First-principles data

## zinc-blende ZnSe in F-43m, Mo on Zn's site
DFT-r2SCAN results
remark: this charge state isn't settled
net atomic charge of Mo from Bader analysis, defect charge state +2: 1.30 e
net atomic charge of Mo from Bader analysis, defect charge state +1: 1.18 e
net atomic charge of Mo from Bader analysis, defect charge state 0: 0.92 e

## rutile GeO2 in P4_2/mnm, No. 136, Mo_{i}
DFT-r2SCAN results
net atomic charge of Mo from Bader analysis, defect charge state +6: 2.81 e
net atomic charge of Mo from Bader analysis, defect charge state +5: 2.54 e
net atomic charge of Mo from Bader analysis, defect charge state +3: 2.10 e
net atomic charge of Mo from Bader analysis, defect charge state +2: 1.79 e